[the RPA on formation and cohesion (on r²SCAN's orbitals)] YZrNi2Si2 (Pmn21): atomisation energy per atom within the random phase approximation (RPA) = 5.42 eV per atom
[the RPA on formation and cohesion (on r²SCAN's orbitals)] rhombohedral As1 I1 Sr2 (R-3m): atomisation energy per atom within the random phase approximation (RPA) = 3.43 eV per atom
[the RPA on formation and cohesion (on r²SCAN's orbitals)] rhombohedral F6 Hf1 Sn1 (R-3): atomisation energy per atom within the random phase approximation (RPA) = 5.00 eV per atom